First-principles data

r²SCAN+D4 predicts that ScSeBr (Pmmn) has a frequency of the lowest-lying optical mode of 71 1/cm, a highest zone-centre vibrational frequency including the LO shift of 319 1/cm, a total bandwidth of hyperbolic dispersion of 121 1/cm and a wavenumber of the lowest infrared-active vibration of 73 1/cm.
r²SCAN+rVV10 gives NaTlIn₂Se₄ (I422) a frequency of the lowest-lying optical mode of 25 1/cm, a highest zone-centre vibrational frequency including the LO shift of 238 1/cm and a frequency of Na vibrating in phase with its periodic images of 82 1/cm.
r²SCAN+rVV10 gives Co₃InSnS₂ (R3̄m) a frequency of the lowest-lying optical mode of 72 1/cm and a highest zone-centre vibrational frequency including the LO shift of 430 1/cm.
r²SCAN+rVV10 gives K₆PdTe₂ (P6̄) a frequency of the lowest-lying optical mode of 20 1/cm and a highest zone-centre vibrational frequency including the LO shift of 148 1/cm.
r²SCAN+rVV10 gives HfGeTe4 (Cmc21) a frequency of the lowest-lying optical mode of 41 1/cm and a highest zone-centre vibrational frequency including the LO shift of 230 1/cm.
r²SCAN+rVV10 predicts that TlInCl₂ (Fm3̄m) has a frequency of the lowest-lying optical mode of 25 1/cm and a highest zone-centre vibrational frequency including the LO shift of 169 1/cm.
r²SCAN+rVV10 gives MoO₃·H₂O (Cmc2₁) a frequency of the lowest-lying optical mode of 37 1/cm and a highest zone-centre vibrational frequency including the LO shift of 3547 1/cm.
r²SCAN+rVV10 gives NaPb₂SbTe₄ (Cm) a frequency of the lowest-lying optical mode of 33 1/cm and a highest zone-centre vibrational frequency including the LO shift of 155 1/cm.